## (10-10)-oriented MgYPd4Sn2 surface (#166), 5.3 Å thick film
r²SCAN+SOC results
workfunction: 3.84 eV

## SnGe6Si (I-4), Al substituting for Ge (site 2 of 3), 1 in 24
HSE06 results
remark: doubtful: the cell isn't fully relaxed
substitution energy: 0.54 eV

## Nb2Co3Sn, slab model of the (10-10) surface, ≈9-Å-thick layer with the outermost Co substituted by Pt, indices in the ordered crystal's lattice basis
HSE03+SOC results
computed VBM–CBM gap: 0.00 eV

## Sr2SnO4 (Cmce), (110) surface, 7.8 Å film
r²SCAN results
electron affinity: 2.19 eV

## LuAgSn (#157), bismuth dopant on a tin site (next to 3 Ag and 6 Lu), 1 in every 9 substituted
HSE06 results
density of states within about 0.4 eV of the Fermi energy: 0.182 states/eV per atom

## CsScS2 (#160)
HSE06 results
volume: 25.9 Å^3/atom

## Ag7Cu2 (P-3m1), Pb substituting for Ag (site 2 of 4), 1 in 28
TM results
density of states within about 0.4 eV of the Fermi energy: 0.297 states/eV per atom

## HfNiP (#62), vanadium dopant on a hafnium site, 1 in every 8 substituted
HSE06 results
density of states within about 0.4 eV of the Fermi energy: 0.331 states/eV per atom